DFT results

| crystal | case | method | remark | initial-state O 1s binding-energy shift (relative to its element's mean in the defect-free film) [eV] | initial-state O 1s binding-energy shift (relative to the same atom without the defect) [eV] |
|---|---|---|---|---|---|
| amorphous InGaZnO4 cooled from the melt at 3 K/ps | O atom (neighbours Ga at 1.81 Å (which has 4 O), Ga at 1.84 Å (4 O), In at 2.21 Å (6 O); H at 2.24 Å; 2.24 Å from the defect) at an O vacancy holding two H (charge 0; as two H on metals; the missing O was bonded to 2 In and 1 Zn; nearest metals In at 2.0 Å, In at 2.1 Å, Zn at 2.2 Å, Ga at 2.9 Å and Zn at 3.3 Å) | r2SCAN meta-GGA | not checked against measurements; a learned potential made the glass; with the core hole its sign may differ | -0.30 | -1.29 |